Crystal  Space group  Case  Method  Remark  Result
low-density amorphous InGaZnO4 (5.53 g/cm³)  -  In atom (with a share of the trapped electrons; neighbours O at 2.14, 2.16 and 2.18 Å; nearest metal Zn at 2.54 Å; 2.04 Å from the defect) at an O vacancy holding one H (charge -1; as H on metal; the missing O was bonded to 2 In, 1 Ga and 1 Zn; nearest metals Zn at 1.6 Å, In at 2.0 Å, In at 2.7 Å, Ga at 3.3 Å and Zn at 3.4 Å)  HSE06 ΔSCF on r²SCAN geometries  not checked against measurements; a learned potential made the glass; metals trap two of the electrons, and in HSE06 such forms are almost never as stable as charge +1; includes a lasting rearrangement of the glass; without the cell's charged background, about 0.2 eV higher per unit of positive charge  In 3d core-level binding energy shift relative to the In average in the defect-free film -0.38 eV
a-InGaZnO (In:Ga:Zn = 2:1:1)  -  In atom (with a share of the trapped electrons; neighbours O at 2.12, 2.19, 2.26 and 2.32 Å; nearest metal Ga at 2.67 Å; 1.79 Å from the defect) at an O vacancy (charge 0; the missing O was bonded to 3 In and 1 Ga; nearest metals In at 1.8 Å, Ga at 1.9 Å, In at 2.6 Å, In at 3.4 Å and In at 3.6 Å)  HSE06 ΔSCF on r²SCAN geometries  not checked against measurements; a learned potential made the glass  In 3d core-level binding energy shift relative to the In average in the defect-free film -0.42 eV
zinc-blende InP  F-43m  vacancy of P, charge -1, atom: In with 4 P at 2.55 to 2.58 Å, 5.0 Å from the defect  PBEsol ΔSCF on r²SCAN geometries  such values missed their lab check, which had only other elements; one k-point can split like atoms by about 0.3 eV  In 3d core-electron binding energy shift (ΔCEBE) relative to the pristine lattice -0.29 eV
amorphous In2O3  -  In atom (neighbours O at 2.13, 2.14, 2.15, 2.17, 2.28 and 2.30 Å; nearest metal In at 3.13 Å), defect-free, quenched sample 1  HSE06 ΔSCF on r²SCAN geometries  not checked against measurements; a learned potential made the glass  In 3d core-level binding energy shift relative to the In average in the defect-free film -0.19 eV
a-InGaZnO (In:Ga:Zn = 3:1:2)  -  In atom (neighbours O at 2.04, 2.15, 2.16 and 2.29 Å; H at 1.85 Å; nearest metal In at 3.22 Å; 1.85 Å from the defect) at an O vacancy holding one H (charge +1; as H on metal; the missing O was bonded to 2 In, 1 Ga and 1 Zn; nearest metals In at 2.0 Å, In at 2.2 Å, Ga at 2.3 Å, Zn at 2.9 Å and Ga at 3.3 Å)  HSE06 ΔSCF on r²SCAN geometries  not checked against measurements; a learned potential made the glass; without the cell's charged background, about 0.2 eV higher per unit of positive charge  In 3d core-level binding energy shift relative to the In average in the defect-free film 0.04 eV
amorphous oxide of In and Zn in the atomic ratio 1:1  -  In atom (with a share of the trapped electrons; neighbours O at 2.09, 2.13, 2.22 and 2.39 Å; nearest metal Zn at 2.88 Å; 4.98 Å from the defect) at interstitial H (charge -1; as a hydroxyl; nearest metals Zn at 2.2 Å, Zn at 2.4 Å, In at 2.6 Å, In at 2.6 Å and In at 2.7 Å)  LAK ΔSCF on r²SCAN geometries  not checked against measurements; a learned potential made the glass; metals trap two of the electrons, and in HSE06 such forms are almost never as stable as charge +1; includes a lasting rearrangement of the glass; without the cell's charged background, about 0.2 eV higher per unit of positive charge  In 3d core-level binding energy shift relative to the In average in the defect-free film -0.30 eV
amorphous oxide of In and Zn in the atomic ratio 2:1  -  In atom (with a share of the trapped electrons; neighbours O at 2.14, 2.26, 2.27 and 2.40 Å; nearest metal In at 2.94 Å; 3.17 Å from the defect) at interstitial H (charge -1; as a hydroxyl; nearest metals In at 2.6 Å, Zn at 2.7 Å, In at 2.7 Å, In at 2.7 Å and Zn at 2.8 Å)  r²SCAN ΔSCF  not checked against measurements; a learned potential made the glass; it may ionize in a larger cell; metals trap two of the electrons, and in HSE06 such forms are almost never as stable as charge +1; without the cell's charged background, about 0.2 eV higher per unit of positive charge  In 3d core-level binding energy shift relative to the In average in the defect-free film -0.50 eV
a-InGaZnO (In:Ga:Zn = 5:1:6)  -  In atom (with a share of the trapped electrons; neighbours O at 2.15, 2.18 and 2.18 Å; nearest metal In at 3.07 Å; 2.86 Å from the defect) at interstitial H (charge -1; as a hydroxyl; nearest metals Zn at 2.4 Å, Zn at 2.5 Å, In at 2.5 Å, Zn at 2.5 Å and In at 2.9 Å)  LAK ΔSCF on r²SCAN geometries  not checked against measurements; a learned potential made the glass; metals trap two of the electrons, and in HSE06 such forms are almost never as stable as charge +1; includes a lasting rearrangement of the glass; without the cell's charged background, about 0.2 eV higher per unit of positive charge  In 3d core-level binding energy shift relative to the In average in the defect-free film -0.41 eV
a-InGaZnO (In:Ga:Zn = 3:1:1)  -  In atom (with a share of the trapped electrons; neighbours O at 2.24, 2.31, 2.34, 2.36 and 2.47 Å; nearest metal Zn at 3.04 Å; 3.02 Å from the defect) at interstitial H (charge -1; as a hydroxyl; nearest metals In at 2.7 Å, In at 2.7 Å, In at 3.0 Å, In at 3.3 Å and In at 3.5 Å)  r²SCAN ΔSCF  not checked against measurements; a learned potential made the glass; it may ionize in a larger cell; metals trap two of the electrons, and in HSE06 such forms are almost never as stable as charge +1; without the cell's charged background, about 0.2 eV higher per unit of positive charge  In 3d core-level binding energy shift relative to the In average in the defect-free film -0.99 eV
a-InGaZnO (In:Ga:Zn = 4:1:1)  -  In atom (with a share of the trapped electrons; neighbours O at 2.11, 2.15, 2.17 and 2.31 Å; nearest metal In at 2.97 Å; 2.84 Å from the defect) at interstitial H (charge -1; as a hydroxyl; nearest metals In at 2.4 Å, Zn at 2.6 Å, In at 2.8 Å, In at 2.8 Å and In at 3.1 Å)  r²SCAN ΔSCF  not checked against measurements; a learned potential made the glass; metals trap two of the electrons, and in HSE06 such forms are almost never as stable as charge +1; includes a lasting rearrangement of the glass; without the cell's charged background, about 0.2 eV higher per unit of positive charge  In 3d core-level binding energy shift relative to the In average in the defect-free film -0.38 eV
amorphous Al2O3 film on amorphous In3GaZn2O8  -  In atom (bonded to 5 O at 2.05 to 2.17 Å; 2.2 Å from the defect's centre; 1.1 Å into the amorphous In3GaZn2O8 from the interface) at an O vacancy (charge +2; 0.1 Å into the amorphous In3GaZn2O8 from the interface) in a stack  r²SCAN ΔSCF on HSE06 geometries  atoms' shifts narrowly missed their lab check; one small model of the interface; includes a wider rearrangement of the stack; atoms move off their sites  In 3d core-electron binding energy shift (ΔCEBE), zeroed at the interior average of the amorphous In3GaZn2O8 film without the defect 0.34 eV
a-InGaZnO (In:Ga:Zn = 2:2:1)  -  In atom (with a share of the trapped electrons; neighbours O at 2.17, 2.18, 2.20, 2.29 and 2.34 Å; nearest metal In at 2.83 Å; 4.95 Å from the defect) at interstitial H (charge -1; as a hydroxyl; nearest metals Ga at 2.4 Å, Zn at 2.4 Å, Ga at 2.6 Å, In at 2.8 Å and Zn at 2.9 Å)  r²SCAN ΔSCF  not checked against measurements; a learned potential made the glass; it may ionize in a larger cell; metals trap two of the electrons, and in HSE06 such forms are almost never as stable as charge +1; without the cell's charged background, about 0.2 eV higher per unit of positive charge  In 3d core-level binding energy shift relative to the In average in the defect-free film -0.17 eV
amorphous oxide of In and Ga in the atomic ratio 1:1  -  In atom (with a share of the trapped electrons; neighbours O at 2.08, 2.09, 2.16 and 2.20 Å; nearest metal In at 2.93 Å; 2.3 Å from the defect) at an O vacancy (charge 0; the missing O was bonded to 2 In and 1 Ga; nearest metals In at 1.8 Å, In at 2.3 Å, Ga at 3.0 Å, Ga at 3.1 Å and Ga at 3.3 Å)  HSE06 ΔSCF on r²SCAN geometries  not checked against measurements; a learned potential made the glass  In 3d core-level binding energy shift relative to the In average in the defect-free film -0.05 eV
a-InGaZnO (In:Ga:Zn = 10:1:1)  -  In atom (with a share of the trapped electrons; neighbours O at 2.11, 2.11, 2.14 and 2.33 Å; nearest metal In at 3.01 Å; 2.08 Å from the defect) at an O vacancy (charge 0; the missing O was bonded to 4 In; nearest metals In at 1.9 Å, In at 2.1 Å, In at 2.3 Å, In at 2.3 Å and In at 3.4 Å)  HSE06 ΔSCF on r²SCAN geometries  not checked against measurements; a learned potential made the glass  In 3d core-level binding energy shift relative to the In average in the defect-free film -0.20 eV
amorphous Al2O3 film on amorphous InGa3Zn2O8  -  In atom (bonded to 5 O at 2.07 to 2.46 Å; 0.4 Å into the amorphous InGa3Zn2O8 from the interface) in a stack  HSE06 ΔSCF  atoms' shifts narrowly missed their lab check; one small model of the interface  In 3d core-electron binding energy shift (ΔCEBE), with the a-InGa3Zn2O8 interior average set to zero 0.09 eV
a-InGaZnO (In:Ga:Zn = 1:2:1)  -  In atom (with a share of the trapped electrons; neighbours O at 2.16, 2.34, 2.40 and 2.64 Å; nearest metal Ga at 2.94 Å; 2.52 Å from the defect) at an O vacancy holding one H (charge -1; as H on metal; the missing O was bonded to 1 In and 2 Ga; nearest metals Ga at 1.9 Å, In at 2.5 Å, Ga at 2.7 Å, In at 3.0 Å and In at 3.6 Å)  r²SCAN ΔSCF  not checked against measurements; a learned potential made the glass; metals trap two of the electrons, and in HSE06 such forms are almost never as stable as charge +1; includes a lasting rearrangement of the glass; without the cell's charged background, about 0.2 eV higher per unit of positive charge  In 3d core-level binding energy shift relative to the In average in the defect-free film -0.73 eV
a-InGaZnO (In:Ga:Zn = 1:1:2)  -  metal atom (of those within 4 Å) whose 1s level changes most at interstitial H (charge +1)  r²SCAN ΔSCF  not checked against measurements; a learned potential made the glass; without the cell's charged background, about 0.2 eV higher per unit of positive charge; some sites include a lasting rearrangement of the glass  mean In 3d core-level binding-energy shift over 4 In sites (relative to the In mean in the defect-free film) 0.16 eV; In 3d binding energy minus its mean value in the defect-free film (minimum over 4 In sites) -0.01 eV; shift in In 3d core-electron binding energy (ΔCEBE) from the In average of the film without defects, maximum of 4 indium sites 0.24 eV; mean Zn 2p core-level binding-energy shift over 12 Zn sites (relative to the Zn mean in the defect-free film) 0.21 eV; Zn 2p binding energy minus its mean value in the defect-free film (minimum over 12 Zn sites) -0.28 eV; shift in Zn 2p core-electron binding energy (ΔCEBE) from the Zn average of the film without defects, maximum of 12 zinc sites 0.59 eV